First-principles data

Compound	System	Theory	Remark	Result
AlMe3 adsorbed on β-Si3N4(0001) with 6.0 F and 6.0 NH per nm²	adsorbed without dissociation, 0.67/nm²	RPBE-D3//r2SCAN+rVV10	not checked against measurements; counts from the monomer, though the vapour can be largely dimers; at best metastable, as a reacted form is lower in r2SCAN+rVV10	adsorbate binding energy Eb (more negative = stronger binding) -0.58 eV
AlMeCl2 adsorbed on amorphous HfO2 with 6.7 OH per nm²	adsorbed without dissociation, 0.84/nm²	rev-vdW-DF2//r2SCAN+rVV10	not checked against measurements; partly dissociated, with a bond stretched by over 18%; one small patch, and a learned potential made the glass; counts from the monomer, though the vapour can be largely dimers	adsorbate binding energy Eb (more negative = stronger binding) -2.32 eV
H2S adsorbed on α-cristobalite SiO2(101) with 4.9 Cl per nm²	adsorbed without dissociation, 0.61/nm²	HSE06-D3//r2SCAN+rVV10	not checked against measurements	adsorbate binding energy Eb (more negative = stronger binding) -0.25 eV
BH3 adsorbed on the Rh(111) surface	-	optB88-vdW//rev-vdW-DF2	the same calculation in rev-vdW-DF2 missed its lab check	adsorption energy ΔE_ads (exothermic negative) -2.44 eV
SiHF3–TiSi2(131) adsorption system (Strukturbericht C54 substrate, Si/Ti termination, Miller indices in the a < b < c setting)	-	rev-vdW-DF2	this method missed its lab check; some starts fell apart, so it may be short-lived	adsorption energy ΔE_ads (exothermic negative) -1.27 eV; formation energy taking HF(g), SiH4(g) and H2(g) as reference states -5.18 eV
CF4 adsorption on clean P4_2/mnm SnO2(110)	adsorbed without dissociation, 0.78/nm²	ωB97M-V//r2SCAN+rVV10	not checked against measurements; depends on the slab's thickness	adsorbate binding energy Eb (more negative = stronger binding) -0.48 eV
HfBr4 adsorbed on Si(100)-(2×1), with one H on each dimer atom	coverage 0.85 per nm², intact	rev-vdW-DF2//r2SCAN+rVV10	not checked against measurements	adsorbate binding energy Eb (more negative = stronger binding) -0.43 eV
CH2 adsorbed on amorphous Al2O3 with 7.2 OH per nm²	coverage 0.90 per nm², intact	ωB97M-V//r2SCAN+rVV10	not checked against measurements; one small patch, and a learned potential made the glass; the surface is metastable, as it has a lower form; at best metastable, as a reacted form is lower in r2SCAN+rVV10; a bond of the surface opens	adsorbate binding energy Eb (more negative = stronger binding) -2.71 eV
GeH4/hydroxylated anatase TiO2(001), terminal OH density 4.7 nm⁻²	adsorbed without dissociation, 0.78/nm²	ωB97M-V//r2SCAN+rVV10	not checked against measurements; the real surface's reconstruction is left out	adsorbate binding energy Eb (more negative = stronger binding) -0.29 eV
CoCp(CO)2 adsorbed on Si0.5Ge0.5(100)-(2×1), with one Cl on each dimer atom	adsorbed without dissociation, 0.82/nm²	RPBE-D3//r2SCAN+rVV10	not checked against measurements; one random arrangement of the alloy	adsorbate binding energy Eb (more negative = stronger binding) -0.41 eV
N2H4 adsorbed on Mo(110) precovered with 10.7 O per nm²	1.12 nm² cell	r2SCAN+rVV10//rev-vdW-DF2	the same calculation in rev-vdW-DF2 missed its lab check on clean surfaces; the layer has a lower arrangement that the search missed	adsorption energy ΔE_ads (exothermic negative) -2.12 eV; ΔE_ads relative to the clean surface (positive = weaker adsorption) -0.24 eV
IrF3 adsorbate on IrSi(011) with Si termination, indexed with axes b < a < c	-	optB88-vdW//rev-vdW-DF2	the same calculation in rev-vdW-DF2 missed its lab check; some starts fell apart, so it may be short-lived	adsorption energy ΔE_ads (exothermic negative) -5.06 eV; E_form (ref. Ir(s), HF(g), H2(g)) 0.16 eV
Cu(hfac)(vtms) adsorbed on Al-terminated θ-CuAl2(001)	hfac: hexafluoroacetylacetonate, vtms: vinyltrimethylsilane, SiC5H12	rev-vdW-DF2	this method missed its lab check	adsorption energy ΔE_ads (exothermic negative) -3.35 eV; formation energy (against Cu(s), CH4(g), SiH4(g), H2O(g), HF(g) and H2(g)) 9.57 eV
atomic H adsorbed on AlN(10-10), with one NH2 on each top Al and one H on each top N	adsorbate surface density 1.08 × 10¹⁸ m⁻²	rev-vdW-DF2//r2SCAN+rVV10	not checked against measurements; a self-trapped state could be lower	adsorbate binding energy Eb (more negative = stronger binding) -0.90 eV; adsorption energy referenced to half a gas-phase H2 molecule 1.53 eV
GeCl4 adsorbed on hydroxylated monoclinic ZrO2(-111), with 4.5 bridging OH per nm²	coverage 0.75 per nm², intact	r2SCAN+rVV10	not checked against measurements; a bond of the surface opens	adsorbate binding energy Eb (more negative = stronger binding) -2.03 eV
SiH3Br* on Si-terminated TiSi(210) (cell axes b < c < a)	-	RPBE//rev-vdW-DF2	the same calculation in rev-vdW-DF2 missed its lab check	adsorption energy ΔE_ads (exothermic negative) -0.64 eV; formation energy taking SiH4(g), HBr(g) and H2(g) as reference states -1.32 eV